Simulation summary

bare Cu(111), surface Cu atom (bonded to 9 Cu, and to Cl of the adsorbate; level with the adsorbate-free surface's top heavy atom; one of 6 alike) beside the adsorbed product of the step WCl4* → WCl3* + Cl* (earlier: WCl5 dissociates at its bond to Cl), coverage 1.14 per nm² / PBEsol ΔSCF on r2SCAN+rVV10 geometries (remark: its lab check passed, but had no case like this; the product may have lower forms) / Cu 2p3/2 core-level binding energy relative to E<sub>F</sub> (calibrated against one experimental peak) 932.57 eV / E<sub>B</sub>(Cu 2p3/2) − E<sub>B</sub>(substrate Cu 2p3/2) -0.24 eV